Simulation summary

| crystal | symmetry | case | theory | remark | result |
|---|---|---|---|---|---|
| SiH₃CH₃* → SiH₂CH₃* + H* over Si-terminated Mo₃Si(110) in the presence of 7.4 CH₃ per nm² | - | periodic surface cell of 1.35 square nanometres | harmonic transition-state theory on r²SCAN+rVV10//rev-vdW-DF2 | the same calculation in rev-vdW-DF2 missed its lab check on clean surfaces' barriers; the layer has a lower arrangement that the search missed; the layer rearranges into a higher form than its reference, and a lower one may exist; any barrier to entering the layer is left out | log₁₀ of the reaction probability per gas-surface collision at 300 °C, without blocking by the layer -2.8 |
| bare RuAl(110) | - | N atom (bonded to 2 H and C, and to Ru of the surface) of intact adsorbed EtNH2, coverage 1.00 per nm² | PBEsol ΔSCF on r²SCAN+rVV10 geometries | not checked against measurements | core-level N 1s binding-energy shift (relative to N bonded to 2 H and C in gaseous EtNH2, after adding the adsorbate-free surface's work function) -0.08 eV |
| gaseous TaCl5(OH2) | - | name: aquapentachlorotantalum | G0W0@ωB97X-D3(BJ)//ωB97X-D3(BJ) | not checked against measurements | electron binding energy of occupied level 13, numbered downward from the highest with degenerate levels taken together 17.8 eV; electron binding energy of occupied level 14, numbered downward from the highest with degenerate levels taken together 21.2 eV; electron binding energy of occupied level 15, numbered downward from the highest with degenerate levels taken together 24.6 eV; electron binding energy of occupied level 16, numbered downward from the highest with degenerate levels taken together 25.3 eV; electron binding energy of occupied level 17, numbered downward from the highest with degenerate levels taken together 34.7 eV |
| H/Si₀.₅Ge₀.₅(100)-(2×1) with two H per dimer, one on each atom | - | surface Si atom (bonded to Si and 2 Ge, and to O of the adsorbate; level with the adsorbate-free surface's top heavy atom) beside reacted HCHO (turned into CH3O (with H from the slab, on Si)), adsorbed at a surface density of 0.82 × 10¹⁴ per cm² | PBEsol ΔSCF on r²SCAN+rVV10 geometries | one random arrangement of the alloy; other products may be lower | Si 2p3/2 BE (vs. E_vac of the adsorbate-free surface, one-point calibration to experiment) 104.77 eV; ΔBE(Si 2p3/2) vs. the substrate peak 0.69 eV |
| a-InGaZnO₄ (cooling rate 3 K/ps) | - | O atom (bonded to 1 In, 1 Ga and 2 Zn at 1.87 to 2.24 Å), no defects, quench #6 | r²SCAN with semicore states | such values missed their lab check; a learned potential made the glass | C_Q (e²qQ/h) of ¹⁷O -2.74 MHz |
| amorphous ternary oxide containing gallium and zinc in a mole ratio of 2 to 1 | - | Ga atom (bonded to 4 O at 1.82 to 1.99 Å), no defects, quench #4 | r²SCAN with semicore states | such values missed their lab check; a learned potential made the glass | ⁷¹Ga C_Q 27.8 MHz |
| TiN(100) with one Ti at 4.2 Å depth replaced by Sb | - | - | rev-vdW-DF2 | - | h_Sb above the clean-surface top atomic plane -4.25 Å; distance of Sb from the ideal lattice position 0.00 Å; shortest Sb–N distance 2.15 Å; Sb Bader charge 1.92 e; Δr_max (host atoms) 0.14 Å |
| W(CH₃)₆ + HI → W(CH₃)₅I + CH₄ TS (protolysis, gas phase) | - | on the singlet surface | ωB97X-D3(BJ) | - | absolute value of the imaginary frequency 125 cm^-1; overall charge on the first reactant's atoms by Hirshfeld (stockholder) partitioning -0.07 e |
| monoclinic HfO2(001) on amorphous SiO2 | - | Si atom (bonded to 1 H at 1.48 Å and 4 O at 1.67 to 1.76 Å; bonded to the added H; 4.7 Å into the amorphous SiO2 from the interface) at interstitial H (charge -1; 4.7 Å into the amorphous SiO2 from the interface) in a stack | PBEsol ΔSCF on HSE06 geometries | atoms' shifts narrowly missed their lab check; one small model of the interface; the frozen core made Si's shifts 12% too large in test molecules | Si 2p core-level shift with respect to the mean binding energy in the interior of a-SiO₂ without the defect -2.39 eV; initial-state term of the Si 2p XPS chemical shift, measured from the mean peak position within the amorphous SiO₂ layer of the model without the defect -2.06 eV; final-state contribution to the Si 2p core-level shift relative to the mean line inside defect-free amorphous SiO₂ -0.33 eV |
| wurtzite AlN | P63mc | Ti on Al's site next to Zr on Al's site, charge +1, spin 1/2, about Cs symmetry, nucleus: Ti with 4 N at 1.94 to 2.07 Å, part of the defect and with the most spin | HSE06 | - | Voronoi atomic spin population ρ 0.806 electrons; integrated s spin density inside the atomic PAW sphere 0.006 electrons; p-projected spin magnetization within the atom's PAW sphere 0.006 electrons; d contribution to the site's PAW-sphere spin magnetisation 0.757 electrons |
| SiH₂CH₃ adsorbed on the Si-terminated CoSi₂(111) surface pre-covered by 9.9 Cl nm⁻² | - | periodic surface cell of 1.12 square nanometres | rev-vdW-DF2 | the surface itself rearranges; the layer rearranges into a higher form than its reference, and a lower one may exist; an adsorbed state may be short-lived; the layer has a lower arrangement that the search missed; may include a further rebuilding of the surface | shortest silicon-silicon bond from adsorbate to surface 2.45 Å; internal C-H bond length of the adsorbate 1.10 Å; internal C-Si bond length of the adsorbate 1.88 Å; r_max(Si–H), adsorbate-internal bonds 1.49 Å |
| reaction Ni(CH2CHCH2)Cp(g) + 3/2 CH3OH(g) → Ni(s) + 8/3 CH3CHCH2(g) + 3/2 CO(g) | - | - | rev-vdW-DF2 | this method missed its lab check, putting depositions too far uphill | reaction energy without zero-point or thermal corrections 0.11 eV; free energy change of the reaction at 200 °C, 1 bar of each gas -1.46 eV; free energy change of the reaction at 300 °C, 1 bar of each gas -1.76 eV; free energy change of the reaction at 400 °C, 1 bar of each gas -2.05 eV |
| oxidation of SiH₂(SiH₃)-H at its Si-H bond by H₂O₂ with added NH₃ in aqueous solution (cluster model of Si) | - | extra explicit H2O: 3, etchant: 1 M and preassociated, oxidation: multistep | r²SCAN-D4/SMD//B3LYP-D4 | this method missed its lab check; the change with temperature is unreliable | log10(k_Eyring/s⁻¹) per bond at 80 °C with 1 mol/L pre-associated etchant 1.6 |
| Zn₂SnO₄ (P₄₁₂₂) doped with 3.1×10^21 cm^-3 Sb on Zn sites (12.5% substitution) | - | neutral dopant in a periodic supercell, site coordinated by 4 O, undoped r2SCAN lattice parameters, site symmetry 2, without SOC | HSE06 on r²SCAN geometries | not checked against measurements; its carriers are neither clearly free nor bound; the conduction band edge is ill-defined | change in energy on doping of the lowest level arising from the conduction band edge splitting -2.740 eV; spectral weight of the lowest sublevel of the split CBM 39 %; doping-induced shift of the second-lowest level of the split conduction band edge 0.475 eV; spectral weight of the second-lowest level of the split conduction band edge 55 % |
| the aqueous cleavage of the Si-Si bond of SiH2(NH2)-SiH3 (a cluster model of silicon-rich nitride) by HF | - | 3 further explicit waters, etchant at 1 mol/L, associative path | ωB97M-V/SMD//B3LYP-D4 | this method missed its lab check; probably overstates the barrier, as another protonated group would leave first | Δ‡G at 25 °C (greatest increase from the reactants or any preceding local minimum) 84.8 kJ/mol; log10 of the Eyring rate constant per bond (s⁻¹) at 25 °C and 1 M etchant -2.1; log_10 of the per-bond second-order Eyring rate constant (M⁻¹ s⁻¹) at 25 °C in the dilute limit 5.4 |
| otherwise H-saturated 3C-SiC(001)-2×1 slab | - | reaction GeH4(g) → GeH3* + H* (dissociative adsorption) at the two atoms of one dimer (bare Si and bare Si), 1.52 nm² simulation cell | transition-state theory on r²SCAN+rVV10 | this method missed its lab check on barriers | log10 of the rate in s⁻¹ per unoccupied site for gas-phase reactant at 1 Torr crossing the barrier at 1100 °C 4.0; log10 of the rate in s⁻¹ per unoccupied site for gas-phase reactant at 1 Torr crossing the barrier at 1350 °C 4.0; log10 of the rate in s⁻¹ per unoccupied site for gas-phase reactant at 1 Torr crossing the barrier at 1600 °C 3.9; log10(k/s⁻¹) from the adsorbed state at 1100 °C 11.9; log10(k/s⁻¹) from the adsorbed state at 1350 °C 12.0 |
| zincite (zinc monoxide) | - | Ag_Zn-Na_Zn associate, charge 0, spin 1, about Cs symmetry, nucleus: Zn with 4 O at 1.95 to 2.02 Å, 3.25 Å from the atom with the most spin, mean of 2 alike | DD-PBE0 on HSE06 geometries | the isotropic part lacks core polarization | isotropic part of the zinc-67 hyperfine coupling -4.55 MHz; ⁶⁷Zn dipolar hyperfine coupling T (A∥ = a_iso + 2T) 0.48 MHz |
| aqueous cleavage of the Ga-N bond of [Ga(OH)3-NH2]⁻ (a cluster model of GaN in an alkali) by F⁻ | - | with 3 extra explicit water molecules and 1 M etchant, route where the new group first attaches to the metal | ωB97M-V/C-PCM//B3LYP-D4 | this method missed its lab check; the change with temperature is unreliable; continuum solvation is poor at so high a charge; the metal has fewer neighbors than in many solids, so may react far more easily than its film; the metal may hold too few waters; ωB97M-V's barriers on metals are below measured ones | log10 of the Eyring rate constant per bond (s⁻¹) at 80 °C and 1 M etchant 2.6 |
| Si at the Σ3 (111)[1-10] symmetric tilt grain boundary in bcc Ta | - | one solute atom per 0.76 nm² | r2SCAN | only its sign was checked against measurements; the host has moments that may be an artifact | change in ideal work of separation per segregant atom, Rice-Wang thermodynamic model, segregant at its most favourable site on either fracture surface (negative if embrittling) 0.15 eV; work of separation with solute minus that without, per area (solute at the most stable site of either fracture surface) 0.03 J/m^2 |
| amorphous Al₂O₃ on an amorphous InGa₃Zn₂O₈ substrate | - | O atom (bonded to 1 Ga at 1.74 Å and 1 Zn at 1.81 Å with an angle of 123°; 4.0 Å from the defect's centre; 0.8 Å into the amorphous InGa3Zn2O8 from the interface) at N on O's site with added H (charge +6; 1.6 Å into the amorphous InGa3Zn2O8 from the interface) in a stack | HSE06 ΔSCF | atoms' shifts narrowly missed their lab check; one small model of the interface; includes a wider rearrangement of the stack; an unsure alignment | O 1s core-level shift with respect to the mean binding energy in the interior of a-InGa₃Zn₂O₈ without the defect -0.05 eV |
| amorphous In-Ga-Zn-O (In:Ga:Zn = 3:1:2) | - | O atom (bonded to 4 In; 3.25 Å from the defect) at interstitial H (charge -1; as H on metal; nearest metals Zn at 1.7 Å, In at 1.8 Å, In at 2.8 Å, In at 2.8 Å and Ga at 3.4 Å) | r2SCAN | not checked against measurements; a learned potential made the glass; usually not the lowest form at this charge; without the cell's charged background, about 0.2 eV higher per unit of positive charge; with the core hole its sign may differ | initial-state ΔBE(O 1s) vs. the O mean in the defect-free film 0.28 eV; change in the atom's initial-state O 1s binding energy on introducing the defect 0.15 eV |
| bare monoclinic HfO2(-111) | - | reaction H2 → H* + H* (dissociative adsorption), 1.31 nm² cell | r²SCAN+rVV10 | - | change in zero-point energy from the adsorbed initial state to the transition state -0.01 eV; zero-point correction to ETS − E(separated reactants) 0.10 eV; zero-point energy correction to the adsorption energy before reaction 0.10 eV; ΔZPE of reaction from the separated reactants to the product 0.19 eV |
| wolfram | Pm3̄n | vacancy-trapped iodine, I in V_W at the preferred W site, CN = 14 W, vacancy cost included, I supplied by HI with H₂ given off | RPBE on rescaled r²SCAN geometries | not checked against measurements | heat of solution without zero-point correction 5.23 eV; dissolution energy with r2SCAN zero-point correction 5.25 eV |
| amorphous In-Ga-Zn-O (In:Ga:Zn = 1:1:2) | - | Zn atom (bonded to 4 O; 3.84 Å from the defect) at an O vacancy holding two H (charge 0; as two H on metals; the missing O was bonded to 1 In, 1 Ga and 2 Zn; nearest metals In at 2.1 Å, Zn at 2.1 Å, Zn at 2.1 Å, Ga at 2.5 Å and Zn at 3.4 Å) | HSE06 on r²SCAN geometries | such values missed their lab check; a learned potential made the glass | ⁶⁷Zn NMR quadrupolar coupling parameter C_Q 21.7 MHz |